Simulation summary

According to r²SCAN+rVV10, PbPtSe3 (Cmcm) has a Λ at κ_cum/κL = 0.5 (r2SCAN phonon BTE, 300 K) of 14.4 nm and a four-phonon scattering rate of heat-carrying phonons normalized to their total rate at 300 K (Boltzmann equation, r2SCAN functional) of 10.5 %. According to r²SCAN+rVV10, PbSn3Se4 (P21/m, monoclinic) has a Λ at κ_cum/κL = 0.5 (r2SCAN phonon BTE, 300 K) of 9.7 nm, a lattice contribution to the thermal conductivity at 300 K (directional average, single isotope per element, r2SCAN + BTE) of 1.28 W m-1 K-1, a four-phonon scattering rate of heat-carrying phonons normalized to their total rate at 300 K (Boltzmann equation, r2SCAN functional) of 13.3 % and a lattice contribution to the thermal conductivity at 300 K, maximized over direction (Boltzmann equation, r2SCAN functional) of 2.11 W m-1 K-1. At the r2SCAN level, ZrTiRu2Rh2Al2 (P4mm) shows a Λ at κ_cum/κL = 0.5 (r2SCAN phonon BTE, 300 K) of 52.4 nm and a four-phonon scattering rate of heat-carrying phonons normalized to their total rate at 300 K (Boltzmann equation, r2SCAN functional) of 3.0 %. At the r²SCAN+rVV10 level, YIn11N12 (P3m1, trigonal) shows a Λ at κ_cum/κL = 0.5 (r2SCAN phonon BTE, 300 K) of 122.2 nm and a four-phonon scattering rate of heat-carrying phonons normalized to their total rate at 300 K (Boltzmann equation, r2SCAN functional) of 8.3 %. At the r2SCAN level, FeAlN2 (P-4m2, tetragonal) shows a Λ at κ_cum/κL = 0.5 (r2SCAN phonon BTE, 300 K) of 283.4 nm, a four-phonon scattering rate of heat-carrying phonons normalized to their total rate at 300 K (Boltzmann equation, r2SCAN functional) of 4.6 % and a phonon thermal conductivity divided by linear expansion coefficient at 300 K from r2SCAN of 34.55 MW/m. At the r2SCAN level, BaSnGeSbAs (Pmm2, orthorhombic) shows a Λ at κ_cum/κL = 0.5 (r2SCAN phonon BTE, 300 K) of 30.2 nm and a four-phonon scattering rate of heat-carrying phonons normalized to their total rate at 300 K (Boltzmann equation, r2SCAN functional) of 11.3 %. According to r2SCAN, ordered Cs0.25Rb0.75IrTaO6 (P312, trigonal) has a Λ at κ_cum/κL = 0.5 (r2SCAN phonon BTE, 300 K) of 9.9 nm and a four-phonon scattering rate of heat-carrying phonons normalized to their total rate at 300 K (Boltzmann equation, r2SCAN functional) of 16.4 %. At the r²SCAN+rVV10 level, LaY3Rh3PtSbTe3 (P63mc, hexagonal) shows a Λ at κ_cum/κL = 0.5 (r2SCAN phonon BTE, 300 K) of 18.5 nm and a four-phonon scattering rate of heat-carrying phonons normalized to their total rate at 300 K (Boltzmann equation, r2SCAN functional) of 6.0 %. According to r²SCAN+rVV10, ordered ReSe0.5S1.5 (P-1, triclinic) has a Λ at κ_cum/κL = 0.5 (r2SCAN phonon BTE, 300 K) of 210.4 nm, a lattice contribution to the thermal conductivity at 300 K (directional average, single isotope per element, r2SCAN + BTE) of 36.25 W m-1 K-1 and a four-phonon scattering rate of heat-carrying phonons normalized to their total rate at 300 K (Boltzmann equation, r2SCAN functional) of 2.0 %. At the r2SCAN level, MgCo2O4 (R3m) shows a Λ at κ_cum/κL = 0.5 (r2SCAN phonon BTE, 300 K) of 131.1 nm, a four-phonon scattering rate of heat-carrying phonons normalized to their total rate at 300 K (Boltzmann equation, r2SCAN functional) of 2.8 % and a phonon thermal conductivity divided by linear expansion coefficient at 300 K from r2SCAN of 4.45 MW/m. According to r2SCAN, Ca5Ga6O14 (Cmc21, orthorhombic) has a Λ at κ_cum/κL = 0.5 (r2SCAN phonon BTE, 300 K) of 31.0 nm and a four-phonon scattering rate of heat-carrying phonons normalized to their total rate at 300 K (Boltzmann equation, r2SCAN functional) of 13.6 %. At the r2SCAN level, GdLuO3 (Pba2, orthorhombic) shows a Λ at κ_cum/κL = 0.5 (r2SCAN phonon BTE, 300 K) of 145.1 nm and a four-phonon scattering rate of heat-carrying phonons normalized to their total rate at 300 K (Boltzmann equation, r2SCAN functional) of 2.3 %. According to r2SCAN, KNa8V3O3S9 (Cmc21, orthorhombic) has a Λ at κ_cum/κL = 0.5 (r2SCAN phonon BTE, 300 K) of 12.0 nm and a four-phonon scattering rate of heat-carrying phonons normalized to their total rate at 300 K (Boltzmann equation, r2SCAN functional) of 25.4 %. At the r2SCAN level, GdYH2O2 (P4/nmm) shows a Λ at κ_cum/κL = 0.5 (r2SCAN phonon BTE, 300 K) of 128.2 nm and a four-phonon scattering rate of heat-carrying phonons normalized to their total rate at 300 K (Boltzmann equation, r2SCAN functional) of 3.2 %. According to r2SCAN, ordered Mg0.25Hg0.75As4 (P21, monoclinic) has a Λ at κ_cum/κL = 0.5 (r2SCAN phonon BTE, 300 K) of 15.6 nm, a lattice contribution to the thermal conductivity at 300 K (directional average, single isotope per element, r2SCAN + BTE) of 0.48 W m-1 K-1 and a four-phonon scattering rate of heat-carrying phonons normalized to their total rate at 300 K (Boltzmann equation, r2SCAN functional) of 21.5 %. According to r²SCAN+rVV10, Fe2VSe3 (P21/m, monoclinic) has a Λ at κ_cum/κL = 0.5 (r2SCAN phonon BTE, 300 K) of 57.4 nm and a four-phonon scattering rate of heat-carrying phonons normalized to their total rate at 300 K (Boltzmann equation, r2SCAN functional) of 4.3 %. According to r2SCAN, Gd5Y3O12 (I212121, orthorhombic) has a Λ at κ_cum/κL = 0.5 (r2SCAN phonon BTE, 300 K) of 142.3 nm and a four-phonon scattering rate of heat-carrying phonons normalized to their total rate at 300 K (Boltzmann equation, r2SCAN functional) of 2.1 %. According to r2SCAN, CaMnGe (P4/nmm, tetragonal) has a Λ at κ_cum/κL = 0.5 (r2SCAN phonon BTE, 300 K) of 21.2 nm and a four-phonon scattering rate of heat-carrying phonons normalized to their total rate at 300 K (Boltzmann equation, r2SCAN functional) of 9.2 %. At the r²SCAN+rVV10 level, ordered Bi2Te1.5S1.5 (R3m, rhombohedral) shows a Λ at κ_cum/κL = 0.5 (r2SCAN phonon BTE, 300 K) of 41.6 nm, a lattice contribution to the thermal conductivity at 300 K (directional average, single isotope per element, r2SCAN + BTE) of 1.61 W m-1 K-1 and a four-phonon scattering rate of heat-carrying phonons normalized to their total rate at 300 K (Boltzmann equation, r2SCAN functional) of 9.8 %. According to r²SCAN+rVV10, FePS3 (C2/m, monoclinic) has a Λ at κ_cum/κL = 0.5 (r2SCAN phonon BTE, 300 K) of 38.8 nm and a four-phonon scattering rate of heat-carrying phonons normalized to their total rate at 300 K (Boltzmann equation, r2SCAN functional) of 10.2 %. According to r2SCAN, Sc2PdB3C3Bi (P-6, hexagonal) has a Λ at κ_cum/κL = 0.5 (r2SCAN phonon BTE, 300 K) of 26.9 nm and a four-phonon scattering rate of heat-carrying phonons normalized to their total rate at 300 K (Boltzmann equation, r2SCAN functional) of 5.4 %. At the r²SCAN+rVV10 level, NiPSe3 (C2/m, monoclinic) shows a Λ at κ_cum/κL = 0.5 (r2SCAN phonon BTE, 300 K) of 73.0 nm and a four-phonon scattering rate of heat-carrying phonons normalized to their total rate at 300 K (Boltzmann equation, r2SCAN functional) of 5.7 %. According to r2SCAN, Ca3Hg3Sb4 (Cmc21, orthorhombic) has a Λ at κ_cum/κL = 0.5 (r2SCAN phonon BTE, 300 K) of 13.6 nm and a four-phonon scattering rate of heat-carrying phonons normalized to their total rate at 300 K (Boltzmann equation, r2SCAN functional) of 22.3 %. According to r²SCAN+rVV10, ordered W0.875Mo0.125Se2 (P-6m2, hexagonal) has a Λ at κ_cum/κL = 0.5 (r2SCAN phonon BTE, 300 K) of 180.9 nm, a lattice contribution to the thermal conductivity at 300 K (directional average, single isotope per element, r2SCAN + BTE) of 34.14 W m-1 K-1, a four-phonon scattering rate of heat-carrying phonons normalized to their total rate at 300 K (Boltzmann equation, r2SCAN functional) of 1.7 % and a ΔκL/κL from natural to isotopically pure composition (r2SCAN+vdW, 300 K) of 5.4 %. According to r2SCAN, BaCd2Sb2 (P63/mmc, hexagonal) has a Λ at κ_cum/κL = 0.5 (r2SCAN phonon BTE, 300 K) of 45.5 nm and a four-phonon scattering rate of heat-carrying phonons normalized to their total rate at 300 K (Boltzmann equation, r2SCAN functional) of 10.4 %. At the r2SCAN level, SrCa2Co3N3 (P42/mmc, tetragonal) shows a Λ at κ_cum/κL = 0.5 (r2SCAN phonon BTE, 300 K) of 26.5 nm and a four-phonon scattering rate of heat-carrying phonons normalized to their total rate at 300 K (Boltzmann equation, r2SCAN functional) of 4.8 %. At the r2SCAN level, Na2LiTaNb2O6 (P63/mmc, hexagonal) shows a Λ at κ_cum/κL = 0.5 (r2SCAN phonon BTE, 300 K) of 48.0 nm, a lattice contribution to the thermal conductivity at 300 K (directional average, single isotope per element, r2SCAN + BTE) of 23.25 W m-1 K-1 and a four-phonon scattering rate of heat-carrying phonons normalized to their total rate at 300 K (Boltzmann equation, r2SCAN functional) of 7.3 %. According to r2SCAN, Sr2CaTi3Pd6Sb6 (P3m1, trigonal) has a Λ at κ_cum/κL = 0.5 (r2SCAN phonon BTE, 300 K) of 35.0 nm and a four-phonon scattering rate of heat-carrying phonons normalized to their total rate at 300 K (Boltzmann equation, r2SCAN functional) of 6.0 %. According to r2SCAN, V2CrMnSi (P212121, orthorhombic) has a Λ at κ_cum/κL = 0.5 (r2SCAN phonon BTE, 300 K) of 33.0 nm and a four-phonon scattering rate of heat-carrying phonons normalized to their total rate at 300 K (Boltzmann equation, r2SCAN functional) of 3.0 %. At the r2SCAN level, MnGeO4 (Pmn21, orthorhombic) shows a Λ at κ_cum/κL = 0.5 (r2SCAN phonon BTE, 300 K) of 74.4 nm, a four-phonon scattering rate of heat-carrying phonons normalized to their total rate at 300 K (Boltzmann equation, r2SCAN functional) of 2.9 % and a phonon thermal conductivity divided by linear expansion coefficient at 300 K from r2SCAN of 7.36 MW/m. According to r2SCAN, defect chalcopyrite CoGa2S4 has a Λ at κ_cum/κL = 0.5 (r2SCAN phonon BTE, 300 K) of 156.4 nm and a four-phonon scattering rate of heat-carrying phonons normalized to their total rate at 300 K (Boltzmann equation, r2SCAN functional) of 6.3 %. At the r2SCAN level, NbP2S8 (P-4n2) shows a Λ at κ_cum/κL = 0.5 (r2SCAN phonon BTE, 300 K) of 42.5 nm and a four-phonon scattering rate of heat-carrying phonons normalized to their total rate at 300 K (Boltzmann equation, r2SCAN functional) of 14.8 %.